a single Pd adatom at an A step (with a square microfacet) of Ir(111) | transition-state theory on RPBE with r²SCAN+rVV10's prefactor (remark: the same calculation in r2SCAN+rVV10 missed its lab check on barriers) | periphery-diffusion hopping rate per path along the foot of the step at 25 °C: 940 s⁻¹ | periphery-diffusion hopping rate per path along the foot of the step at 100 °C: 85000 s⁻¹ | periphery-diffusion hopping rate per path along the foot of the step at 250 °C: 1.5e+07 s⁻¹ | periphery-diffusion hopping rate per path along the foot of the step at 400 °C: 2.5e+08 s⁻¹
a single Al adatom at an A step (with a square microfacet), with Cu in every second site of its edge, of Al(111) | transition-state theory on r²SCAN+rVV10 (remark: this method missed its lab check on barriers; the added element's arrangement is assumed) | periphery-diffusion hopping rate per path along the foot of the step at 25 °C: 7800 s⁻¹ | periphery-diffusion hopping rate per path along the foot of the step at 100 °C: 490000 s⁻¹ | periphery-diffusion hopping rate per path along the foot of the step at 250 °C: 5.6e+07 s⁻¹ | periphery-diffusion hopping rate per path along the foot of the step at 400 °C: 7.8e+08 s⁻¹